Q: What does r2SCAN+SOC give for a Mo(i)[0] center in MoZrN2 (space group P-6m2, No. 187) (cell size N_atoms = 32)?
A: The average DOS within approximately ±0.4 eV of the Fermi level is 0.429 states/eV per atom.

Task: estimate the DFT-r2SCAN result for a V(Ge)[0] center in AlCo2Ge (space group P4/mmm, No. 123) (cell size N_atoms = 32).
Answer: average DOS within approximately ±0.4 eV of the Fermi level 0.454 states/eV per atom

Task: estimate the DFT-r2SCAN result for a Ge(Sn) center in SnGaMg6 (space group P4/mmm, No. 123) (1 of 8 replaced).
Answer: average DOS within approximately ±0.4 eV of the Fermi level 0.344 states/eV per atom

Task: estimate the r2SCAN+D3(BJ) result for a S(Se) center (next to 2 Ca and 4 La) in La3CaSe4 (space group Cmmm, No. 65) (1 of 16 replaced).
Answer: average DOS within approximately ±0.4 eV of the Fermi level 0.505 states/eV per atom

Task: estimate the DFT-HSE06 result for MoIr6Rh (space group P-6m2).
Answer: average DOS within approximately ±0.4 eV of the Fermi level 0.785 states/eV per atom

Task: estimate the DFT-r2SCAN result for V substituting for Hf in HfZr2Cu (space group P4/mmm) (1 in 8).
Answer: average DOS within approximately ±0.4 eV of the Fermi level 0.879 states/eV per atom

Q: What does DFT-HSE06 give for Sn3Pt2PdSc3 (space group P-62m, No. 189)?
A: The average DOS within approximately ±0.4 eV of the Fermi level is 0.238 states/eV per atom.

Task: estimate the DFT-r2SCAN result for Ca2Ag (space group Pnma).
Answer: average DOS within approximately ±0.4 eV of the Fermi level 0.742 states/eV per atom

Q: What does MS-PBEl give for a neutral Mo vacancy in TaW5Mo2 (space group I4/mmm) (32-atom cell)?
A: The average DOS within approximately ±0.4 eV of the Fermi level is 0.498 states/eV per atom.

Q: What does optB88-vdW give for a Hf(Nb) center in 2H-niobium diselenide (space group P63/mmc, No. 194) (1 of 8 replaced) (remark: doubtful: the cells may differ in a second way, such as a distortion that only some of them made, so their differences needn't come from the stated change)?
A: The average DOS within approximately ±0.4 eV of the Fermi level is 0.658 states/eV per atom.

Task: estimate the r2SCAN+SOC result for Zn substituting for Rh in TiRh3 (space group Pm-3m) (1 in 24).
Answer: average DOS within approximately ±0.4 eV of the Fermi level 0.806 states/eV per atom

Q: What does DFT-PBEsol give for a neutral Rh vacancy in Ta5NbRh2 (space group P-4m2) (32-atom cell)?
A: The average DOS within approximately ±0.4 eV of the Fermi level is 0.800 states/eV per atom.

Q: What does DFT-HSE06 give for a Pb(Ag) center in Ag2Au2Sr (space group I4/mmm, No. 139) (1 of 10 replaced)?
A: The average DOS within approximately ±0.4 eV of the Fermi level is 0.321 states/eV per atom.

Task: estimate the DFT-r2SCAN result for a V(Nb)[0] center (next to 1 Ir, 12 Mn and 3 Nb) in IrMn8Nb3 (space group P3m1, No. 156) (cell size N_atoms = 36).
Answer: average DOS within approximately ±0.4 eV of the Fermi level 1.142 states/eV per atom

Q: What does DFT-HSE06 give for a V(Pd)[0] center (next to 4 Pd, 1 Ti and 9 Zn) in Zn3Pd2Ti (space group P4mm, No. 99) (cell size N_atoms = 24)?
A: The average DOS within approximately ±0.4 eV of the Fermi level is 0.358 states/eV per atom, the degree of spin polarisation around EF is 1.46 %, the M_tot per cell is 2.563 μ_B and the largest local magnetic moment (spin contribution) is 1.016 μ_B.

Task: estimate the HISS result for Ag substituting for Pd in Fe3PtPdNi3 (space group P4mm) (1 in 4) (remark: doubtful: the run may have ended in a false, metastable or unconverged electronic or spin state).
Answer: average DOS within approximately ±0.4 eV of the Fermi level 0.253 states/eV per atom, degree of spin polarisation around EF -42.16 %, M_tot per cell 52.07 μ_B and largest local magnetic moment (spin contribution) 3.442 μ_B